First-principles data

According to r2SCAN shifted to the HSE06 gap, tetragonal boropollucite CsSi₂BO₆ has a n(0) of 1.58, an electronic part of the relative permittivity (εel) of 2.51, a refractive index at 589 nm of 1.59, a birefringence Δn at long wavelengths of 0.010, a refractive-index anisotropy at 589 nm of 0.010 and a Vd of 84.
At the HSE06 level, InCrCl₄ (space group C2/c) shows a computed bandgap of 2.3 eV.
According to r2SCAN, BaCuP (space group P6̄m2) has a reflectance at a wavelength of 450 nm of 36 %, a reflectance at a wavelength of 550 nm of 42 %, a reflectance at a wavelength of 633 nm of 45 % and a reflectance at a wavelength of 650 nm of 44 %.
According to r2SCAN+rVV10, NaPaCl₅ (space group C2/c) has an abs(m_spin) on Pa (SOC) of 0.85 μ_B.